HSE06 hybrid DFT predicts that Rb2NbOCl5 (space group I4mm) has a calculated energy band gap of 3.20 eV.
HSE06 hybrid DFT gives Ag2V2O7 (space group C2/m) a calculated energy band gap of 1.35 eV.
HSE06 hybrid DFT predicts that CaMnAs2 (space group Fmm2) has a calculated energy band gap of 0.00 eV.
r²SCAN+rVV10 gives C₁₀H₁₂Br₇Mo₃S₈ (space group P1̄, triclinic) a calculated energy band gap of 0.66 eV.
r2SCAN meta-GGA predicts that YSc2Mg6 (space group P6/mmm) has a calculated energy band gap of 0.00 eV.
r2SCAN meta-GGA predicts that Cs₂H₃AsSeO₈ (space group P1̄, triclinic) has a calculated energy band gap of 4.86 eV.
r2SCAN meta-GGA gives ordered Hf₀.₅Ti₀.₅NbC₂ (space group P2/m, monoclinic) a calculated energy band gap of 0.00 eV.
r²SCAN+rVV10 predicts that Y₄PTe₂Se (space group P2/m, monoclinic) has a calculated energy band gap of 0.00 eV.
HSE06 hybrid DFT gives Li2MgUS4 (space group P2/m) a calculated energy band gap of 2.13 eV.
r2SCAN meta-GGA gives Pd₃Ag₈ (space group C2/m, monoclinic) a calculated energy band gap of 0.00 eV.
HSE06 hybrid DFT gives LaScO₂Te (space group Cmcm, orthorhombic) a calculated energy band gap of 2.17 eV.
HSE06 hybrid DFT predicts that Sr₂ZnUS₅ (space group Cmc2₁, orthorhombic) has a calculated energy band gap of 2.04 eV.
r²SCAN+rVV10 gives Ba₆AsS₂Cl₃ (space group C2/m, monoclinic) a calculated energy band gap of 0.00 eV.
r²SCAN+rVV10 gives Sn₄SBr₆ (space group C2/m, monoclinic) a calculated energy band gap of 1.54 eV.
r2SCAN meta-GGA gives SrMnRhO₆ (space group P312, trigonal) a calculated energy band gap of 0.06 eV.
HSE06 hybrid DFT gives cubanite (CuFe₂S₃) (space group Pnma, orthorhombic) a calculated energy band gap of 1.77 eV.